Computed values

| formula | system | functional | remark | log10 of the rate of crossing the barrier in s⁻¹ (from the gas at 1 Torr, per free site, 100 °C) | log10 of the rate of crossing the barrier in s⁻¹ (from the gas at 1 Torr, per free site, 200 °C) | log10 of the rate of crossing the barrier in s⁻¹ (from the gas at 1 Torr, per free site, 300 °C) | log10 of the rate of crossing the barrier in s⁻¹ (from the gas at 1 Torr, per free site, 400 °C) |
|---|---|---|---|---|---|---|---|
| Si(100)-(2×1), with one H on each dimer atom | reaction Si-H* + Si2H6 → Si-SiH3* + SiH4 (ligand exchange on a hydrogen-ended surface), 1.18 nm² cell | transition-state theory on RPBE//r2SCAN+rVV10 | not checked against measurements | -30.5 | -23.6 | -19.1 | -15.9 |